Simulation summary

crystal, symmetry, system, theory, remark, result
AlGa3InP5, #160, -, DFT (PBEsol), -, volume per atom 21 Å³/atom
Mg2CdZnTe4, I-42m, -, PBEsol+D3(BJ)+U, -, volume per atom 31 Å³/atom
La3BiSe3, C2/m, -, HSE06 hybrid DFT, -, frequency of the lowest Γ-point optical mode (negative values denote imaginary frequencies) 28.35 cm-1
Mg4BaGeSi2, #123, -, DFT (PBEsol), -, density of states within about 0.2 eV of the Fermi energy 0.187 states/eV per atom; polycrystalline shear modulus in the Voigt-Reuss-Hill approximation 42.80 GPa; E_Hill 101.3 GPa; elastic stiffness c11 108.0 GPa; elastic stiffness c12 24.03 GPa; elastic stiffness c13 28.24 GPa
Al5P4As, Imm2, at 2 GPa, r2SCAN meta-GGA, -, a 3.870 angstrom; b-axis lattice constant 19.35 angstrom; cell parameter along the c axis 5.470 angstrom; density 2.706 g/cc; mean nearest-neighbor separation 2.360 angstrom; minimum distance from Al to its nearest neighbors 2.351 angstrom
GaAgAu5, #123, -, r2SCAN+rVV10, doubtful: it includes the strain energy of another functional's geometry, formation energy per atom -0.1 eV/atom
ZnAuHf, #187, -, HSE06 hybrid DFT, -, computed E_gap 0.0 eV
Sc2MgGeO6, #164, +0.8% isotropic strain within the (0001) plane, r2SCAN meta-GGA, -, frequency of the lowest Γ-point optical mode (negative values denote imaginary frequencies) 58.71 cm-1
TaFe2Ga, Fm-3m, -, MS2, -, formation energy per atom -0.4 eV/atom
AlCoMnTa, #216, -, r2SCAN0, -, computed lowest direct bandgap 2.578 eV
Ga2Al2BAs5, R3m, -, HSE06 hybrid DFT, doubtful: it includes the strain energy of another functional's geometry, formation energy per atom -0.3 eV/atom
ZnHgCd2S4, #8, -, DFT (PBEsol), doubtful, mean clamped-ion dielectric constant 7.417; direction-averaged n(0) 2.723